Calculated properties

Al$_{15}$Mn$_{16}$As [Fm$\bar{3}$m, no. 225] was studied in HSE06 hybrid DFT, where its density of states within about 0.4 eV of the Fermi level equals 0.353 states/eV per atom, its spin polarisation near the Fermi level equals -47.31 % and its largest spin moment on one atom equals 3.798 μB.
Within DFT-LDA, the (100) facet of Sr$_3$AsSb [Pmmn, no. 59] (film 7.1 angstroms in thickness) is found to have an ionization energy of 3.5 eV.
A neutral $\mathrm{C_{i}}$ center in OsZrAs [P31m, no. 157] (relative to the pure elements, supercell of 27 atoms) was studied in r2SCAN meta-GGA, where its defect formation energy equals 1.0 eV.
Within DFT (PBEsol), Zr6NiGe2 [P-62m] is found to have a volume of 19 Å³/atom.
The (0001) facet of Pt [P6$_3$/mmc, no. 194] (film 11.5 angstroms in thickness) was studied in HSE06 hybrid DFT, where its density of states within about 0.4 eV of the Fermi level equals 1.066 states/eV per atom.
Within PET-OMat-S (machine-learned potential), the (0001) facet of hexagonal SnNi$_3$ (film 4.2 angstroms in thickness) is found to have a surface energy of 1.3 J/m2.
A neutral $\mathrm{V_{La}}$ center in TiLaSb$_2$ [P4/nmm, no. 129] (relative to the pure elements, supercell of 32 atoms) was studied in PET-MAD-S 1.6 (machine-learned potential), where its defect formation energy equals 3.5 eV.
Within DFT (PBEsol), the (100) facet of WTa$_2$ZrC$_4$ [I$\bar{4}$m2, no. 119] (film 4.5 angstroms in thickness) is found to have a theoretical band gap of 0.0 eV.